Compound & Symmetry & Case & Theory & Work function [eV] \\
\hline
In3Te & Pnma & (001) surface, 12.9 Å film & r²SCAN & 4.0 \\
(101) tetragonal AgCu2 surface & I4/mmm & 10.6 Å film & GGA-PBEsol & 4.5 \\